First-principles data

At the r²SCAN level, TlBa2TaO6 (Fm-3m) shows an electron effective mass m* of 0.36 mₑ. At the r²SCAN+rVV10 level, yttrium oxytelluride (I4/mmm) shows an electron effective mass m* of 1.62 mₑ. At the r²SCAN level, HgCd(CO3)2 (P2) shows an electron effective mass m* of 0.57 mₑ. At the r²SCAN level, Rb2Cd2TeO6 (C2/m) shows an electron effective mass m* of 0.38 mₑ.